compound, symmetry, system, theory, remark, result
Al₂N (aluminum nitride), #166, -, HSE06+D3(BJ), -, lowest optical phonon at the zone centre (negative if imaginary) 106.8 cm⁻¹
InAlP₂ (indium aluminum phosphide), #25, -, PET-MAD-S 1.6 (machine-learned potential), -, mean lattice thermal conductivity at 300 K 25.05 W/(m K); mean lattice thermal conductivity at 300 K with a single isotope of each element 25.10 W/(m K)
GaBNAs, #38, -, PET-OMat-S+D3(BJ) (machine-learned potential), -, volume 16.5 Å³/atom
CaWSe₄ (calcium tungsten selenide), #88, -, r2SCAN, -, formation energy -0.82 eV/atom
Ni-Cu-Sn compound Ni₂CuSn, #139, under biaxial strain of +1% in the (001) plane, HSE06, doubtful: it relaxed to a cell whose proportions differ from the given one's by over 8%, lowest optical phonon at the zone centre (negative if imaginary) 155.9 cm⁻¹
MgHgZnCdTe4, Cm, "-3% biaxial strain in the (010) plane, other dimensions held", PBEsol, -, lowest optical phonon at the zone centre (negative if imaginary) 17.33 cm⁻¹
AgInSnO₄ (silver indium tin oxide), #82, -, PBEsol, -, formation energy -1.03 eV/atom
HfNbCSn, #186, -, HISS, -, calculated band gap 0.00 eV
Na₃ZnF₆ (sodium zinc fluoride), #146, -, HSE06, without LO-TO splitting, highest zone-center phonon 431 cm-1
Zr-Au-Cu-Al compound ZrAuCuAl, #216, with the lattice vectors of ZrNiCuAl, r2SCAN, without LO-TO splitting, highest zone-center phonon 302 cm-1
TiZrW₂N₄ (titanium zirconium tungsten nitride), #38, -, r2SCAN, doubtful, electron-phonon coupling constant λ 0.107; electrons' mean free path at 300 K 16.83 nm
L12 trinickel aluminide, -, under biaxial strain of -0.8% in the (001) plane, r2SCAN, -, volume 10.9 Å³/atom
Hg₂CdZnTe₄ (mercury cadmium zinc telluride), #82, -, LDA, doubtful: it includes the strain energy of another functional's geometry, formation energy -0.22 eV/atom
Ti₃N₂ (titanium nitride), #167, with the lattice vectors of Zr₃N₂, r2SCAN, -, density of states within about 0.2 eV of the Fermi level 0.586 states/eV per atom
MgZn₅O₆ (magnesium zinc oxide), #156, -, MACE-MPA-0+D3(BJ) (machine-learned potential), -, formation energy -1.79 eV/atom
ScGaAlN3, I4mm, -, DD-RSH-CAM, -, calculated band gap 2.20 eV